HSE06 gives K2Ba2Bi2WTeO12 (P2/m) a computed band-gap energy of 1.58 eV.

HSE06 gives ordered BeGe0.5Si0.5P2 (I-4) a computed minimum vertical gap between the valence and conduction bands of 1.91 eV and a computed electronic band gap E_g with SOC included of 1.54 eV.

r²SCAN predicts that Ti3Ge (I-4) (remark: the magnetic order is undecided) has a net spin moment of 0.00 Bohr magnetons per atom.

PBE0 predicts that Ca2Ti3O8 (R-3m) has a computed band-gap energy of 4.81 eV.

Boltzmann equation in PET-MAD, on a structure that the potential relaxed and DFT didn't gives NaNbVCo2As3 (P3m1) (temperature: 300) a ratio of coherences' conductivity κ_C to total lattice thermal conductivity at room temperature (Boltzmann equation, machine-learned force field) of 1.85 %, a relative contribution of four-phonon processes to the scattering of heat-carrying modes at room temperature, from the Boltzmann transport equation with a machine-learned potential of 6.0 %, a mean free path above which phonons carry half of the heat at room temperature (Boltzmann transport, machine-learned potential) of 22.8 nm, an aa component of the lattice thermal conductivity tensor at room temperature (phonon Boltzmann equation, ML interatomic potential) of 8.68 W/m·K, a lattice contribution to the thermal conductivity along b at room temperature (Boltzmann transport, ML interatomic potential) of 8.68 W/m·K and a MLIP-based BTE lattice thermal conductivity along c at room temperature of 1.15 W/m·K.

r2SCAN+rVV10 predicts that YB (Cmcm) has a ΔE_f of -0.46 eV atom⁻¹.

r2SCAN+U, at 0 K, by one route gives alpha-MoO3 a P_s of 0 μC/cm2.

r2SCAN+rVV10 predicts that the BiSiTe3 (0001) surface (R-3) has a surface energy per unit area of 0.14 J/m2.

r²SCAN gives the GdMnCoCu3 (011) surface (Amm2) a surface energy per unit area of 1.49 J/m2.

r²SCAN gives NiCuAl2 (Fm-3m) an electron-phonon resistivity at 300 K of 5.3 uOhm cm.

HSE06 gives NaBaH3 (Pnma) a net spin moment of 0.00 Bohr magnetons per atom.

r2SCAN+rVV10 predicts that SiP (P6_3/mmc) has a ρ of 2.38 g/cm^3, an energy above the convex hull of competing phases of 6 meV atom⁻¹ and a cohesive energy per atom of 4.35 eV atom⁻¹. In the lab, SiP (Cmc21) shows a density of 2.4 g/cm³ (powder).

r2SCAN+U predicts that LiCu3Ti2O6 (C2/m) (window: 50 180) has a wavenumber of the most intense infrared band in the 50–180 cm⁻¹ region of 124 cm^-1, an IR intensity of the strongest mode between 50 and 180 cm⁻¹ of 42 km/mol per formula unit, a summed intensity of all IR-active modes within 50–180 cm⁻¹ per unit volume of 0.46 km/mol per Å³, a relative contribution of the most intense infrared peak in the range 50–180 cm⁻¹ to the total intensity of the whole spectrum of 0.00 % and a highest Γ-point phonon frequency without LO–TO splitting of 740 cm^-1.

HSE06 predicts that Cu2Mn3S4 (Cc) has a computed minimum vertical gap between the valence and conduction bands of 2.29 eV.

r2SCAN+U predicts that Cu2Ta2Nb2O11 (C2/c) has a G of 68 GPa and a Young's modulus of 181 GPa.

r²SCAN predicts that NaMo2O4 (P-1) has a G of 54 GPa and a Young's modulus of 138 GPa.

r²SCAN gives ordered Ge0.5Si0.5As (P2/m) a minimum directional electron effective mass of 0.35 m₀, a largest principal value of the conduction-band effective mass tensor of 1.99 m₀, an energy separation to the next conduction band at the CBM of 0.44 eV, a minimum energy separation to the next conduction band for states near the CBM of 0.31 eV, a splitting between the spin-up and spin-down conduction band minima of 0.00 eV and a smallest principal effective mass of holes of 0.32 m₀.

r²SCAN gives Hf2GaC (P6_3/mmc) a ρ of 11.24 g/cm^3, an energy above the convex hull of competing phases of 20 meV atom⁻¹, a cohesive energy per atom of 6.69 eV atom⁻¹ and an electronic density of states at the Fermi level N(E_F) of 0.25 per eV per atom.

r²SCAN predicts that NaGdTi2O6 (Cmc2_1) (remark: without LO-TO splitting) has a highest optical phonon frequency at Γ of 836 cm^-1.

HSE06+D3 predicts that BHSe (P6_3mc) has a computed minimum vertical gap between the valence and conduction bands of 5.11 eV, a computed electronic band gap E_g with SOC included of 4.00 eV, a ρ of 3.65 g/cm^3 and an energy above the convex hull of competing phases of -15 meV atom⁻¹.

r²SCAN gives the (110) surface of MgIn (Fd-3m) a vacuum work function of 3.74 eV.

r²SCAN gives VFeRuAl (F-43m) a volume per atom of 12.4 A^3/atom.

r²SCAN gives the AlSi2 (112) surface (I4_1/amd) a surface energy per unit area of 0.78 J/m2.

r²SCAN predicts that Mg6GeN2Se (Fm-3m) has a G of 74 GPa and a Young's modulus of 175 GPa.